[r²SCAN+rVV10 with HSE06 band edges] RbF(100) [Fm-3m]/Rb2Se3(010) [Cmc2_1]: valence offset (film less substrate) = -3.53 eV, conduction offset (film less substrate) = 2.67 eV
[r²SCAN+rVV10] Xe(111) [Fm-3m] on Ag2ZnSiS4(010) [Pc]: work of separation = 0.173 J/m², shortest distance across = 3.84 Å, interface dipole = -0.184 eV
[r²SCAN+rVV10] vertical BiTeBr/phosphorene heterostructure of monolayers (remark: unreliable, as it has next to no gap): binding energy = 12.8 meV/Å², spacing = 3.43 Å, interface dipole = -0.00269 eV
[r²SCAN+rVV10 with HSE06 band edges] TiH2(101) [I4/mmm] on top of MgGeN2(100) [Pna2_1] (remark: this method failed a lab check: a barrier's change between two metals on one substrate): electron barrier = 1.44 eV, hole barrier = 2.73 eV
[r²SCAN+rVV10] HfSe2 on PtTe2 (remark: unreliable, as it has next to no gap): binding energy = 14.5 meV/Å², spacing = 3.58 Å, interface dipole = 0.148 eV
[r²SCAN+rVV10] SrS(100) [Fm-3m] on CdS(100) [F-43m], coincidence cell 2: work of separation = 0.783 J/m², shortest distance across = 2.61 Å, interface dipole = -1.32 eV
[r²SCAN+rVV10] ZnWO4(010) [P2/c] on ZnO2H2(001) [P2_12_12_1]: work of separation = 1.33 J/m², shortest distance across = 1.97 Å, interface dipole = -0.343 eV
[r²SCAN+rVV10] BaMoO3(110) [Pm-3m] on ThO2(110) [Fm-3m]: shortest distance across = 2.35 Å, interface dipole = 1.52 eV